## freestanding ZrO₂ membrane with (111) faces and 5 cation layers, derived from the monoclinic P21/c polymorph, with 6 adsorbed H₂O per face in a 49 Å² surface unit cell
r²SCAN on r²SCAN+rVV10 geometries results
remark: not checked against measurements; some molecules are loosely bound and turn easily; sensitive to the arrangement of H
magnitude of the difference between its faces' vacuum levels: 0.01 eV

## freestanding HfO₂ membrane with (1̄01) faces and 8 cation layers, derived from the monoclinic P21/c polymorph, 1 O replaced by NH on each surface per 35 Å² cell
r²SCAN+rVV10 results
remark: not checked against measurements; sensitive to the arrangement of H
magnitude of the difference between its faces' vacuum levels: 0.00 eV
change in ionisation energy from the bare film (from the bulk band edge, mean of both faces): -0.64 eV

## T-phase (P42/nmc) Hf₀.₅Zr₀.₅O₂ (110) film with 6 layers of metal ions and vacuum on both sides, indices defined for lattice constants 3.6, 3.6, 5.2 Å, hafnium and zirconium occupying alternate planes, double-sided adsorption with 2 NH₃ per side in a 26 Å² cell
LDA on r²SCAN+rVV10 geometries results
remark: not checked against measurements; it may have no barrier to the lower form; sensitive to the arrangement of H; only metastable
magnitude of the difference between its faces' vacuum levels: 0.00 eV